Simulation summary

1. thermal ALD of Al3Ti on Al-terminated Al3Ti(110) from Ti(N(CH3)2)4, then AlH3(N(CH3)3), doses: 10 Pa for 2 s then 100 Pa for 10 s, with 5 s purges: a mean-field microkinetic model on rev-vdW-DF2 (worse than guessing on published processes) (remark: this model missed its lab check; the model has no sink for the precursor's carbon, so any that stays limits growth; some by-products' volatility is assumed; saturation is unsure, as dense layers rebuild the surface; no growth of Al3Ti, with solid AlN favoured; that may be false, as this functional puts deposition too far uphill; the co-reactant alone keeps depositing its own metal; a gap in growth may be false, as a full layer can jam in the model) net Al atom uptake per ALD cycle at 300 °C 0.00 atoms/nm², net Ti atom uptake per ALD cycle at 300 °C 0.00 atoms/nm²
2. bare Ru(0001), O atom (bonded to 3 Ru of the surface) of the adsorbed product of the step RuO4 → RuO3* + O*, coverage 0.99 per nm²: r2SCAN on r2SCAN+rVV10 geometries (remark: the product may have lower forms) ground-state QTAIM charge of O -0.83 e, O Bader charge (core-hole state, incl. hole charge) -0.64 e, ΔN_Bader of the adsorbate (core-hole state minus ground state, overestimates charge transfer) 0.82
3. Si(100) 2×1 with both atoms of every dimer bearing one H, etch step (*Si)2(*SiH)SiH + H2(g) → (*Si)(*SiH)SiH2 + *SiH (H2 breaking the Si-Si back bond), cell area 1.18 nm²: r2SCAN+rVV10 zero-point vibrational energy correction to the barrier from the adsorbed state -0.01 eV, ZPVE correction to the saddle-point energy relative to isolated reactants 0.04 eV, change in zero-point energy on adsorption, before reaction 0.04 eV, ZPE(product) − ZPE(separated reactants) 0.14 eV
4. gaseous Pd(PF3), name: (trifluorophosphine)palladium: ωB97M-V//ωB97X-D3(BJ) ΔE_relax (cation, neutral geometry → cation geometry) -0.37 eV, ΔE_relax (anion, neutral geometry → anion geometry) -0.09 eV
5. cleavage of the Ge-O bond in the Ge model cluster GeH(GeH3)2-OH by aqueous HF, 1 M etchant, 3 more waters treated explicitly, associative channel: PBE0-D3(BJ)/SMD//B3LYP-D4 (remark: this method missed its lab check; no saddle was found, so a constrained structure stands in for it; in ωB97M-V/SMD it lies below a neighboring minimum, so is no barrier from that side) Gibbs energy of the Ge–O cleavage transition state (TS2) at 25 °C measured from the reactants at infinite separation 16.8 kJ mol⁻¹
6. amorphous Ga-Zn mixed oxide with a molar Ga-to-Zn ratio of 5:1, O vacancy (charge +1; the missing O was bonded to 3 Ga; nearest metals Ga at 1.5 Å, Ga at 1.9 Å, Ga at 2.2 Å, Ga at 3.2 Å and Ga at 3.6 Å): LAK on r2SCAN geometries (remark: not checked against measurements; a learned potential made the glass; this form is never the stable one in HSE06) RMS field spread σB of the whole In, Ga and H EPR hyperfine pattern about its center of gravity 70.7 mT, standard deviation σ of the entire In, Ga and H hyperfine pattern in ESR after removing the nucleus with the largest contribution 37.2 mT, spin participation ratio (as a fraction of a cell of about 170 atoms) 0.046
7. alpha-Al2O3 (R-3c), As on Al's site, charge -1, spin 1/2, about C3 symmetry, nucleus: Al with 6 O at 1.85 to 1.99 Å, 4.63 Å from the atom with the most spin, mean of 3 alike: HSE06 quadrupole coupling constant CQ(²⁷Al) 2.55 MHz, asymmetry of the EFG tensor 0.37, spin-up minus spin-down electron count in the atom's Voronoi cell 0.001 electrons, net p-electron spin within the atom's projector augmented-wave sphere 0.001 electrons
8. wurtzite-phase Al0.67Sc0.33N(0001) layer between two aluminum (111) contacts held at the same potential, 8 cation planes thick, ordered alloy with zigzag chains of the rarer cation, fcc Al strained to fit the film, abrupt single-domain model, with 1/3 N added for each outermost cation at its top interface, polarized away from the top interface: TASK on r2SCAN+rVV10 geometries (remark: the same calculation in HSE06 missed its lab check; an electrode reconstructed) electron barrier Φe at the interface with negative bound polarization charge 1.19 eV, electron Schottky barrier height with polarization pointing toward the interface 1.53 eV, p-type Schottky barrier with polarisation pointing away from the interface 2.81 eV, hole injection barrier at the electrode to which the polarization points 2.48 eV